[LDA] Ge3C (space group P-4m2, no. 115): G_VRH = 68.01 GPa, VRH-averaged elastic modulus E = 166.8 GPa, elastic stiffness coefficient c11 = 184.2 GPa, elastic stiffness coefficient c12 = 51.96 GPa, elastic stiffness coefficient c13 = 63.26 GPa, elastic stiffness coefficient c33 = 188.3 GPa
[PET-OMat-S (machine-learned potential)] WRu2 (space group P-3m1): G_VRH = 67.33 GPa, VRH-averaged elastic modulus E = 186.8 GPa, elastic stiffness coefficient c11 = 421.2 GPa, elastic stiffness coefficient c12 = 257.1 GPa, elastic stiffness coefficient c13 = 163.6 GPa, elastic stiffness coefficient c33 = 467.6 GPa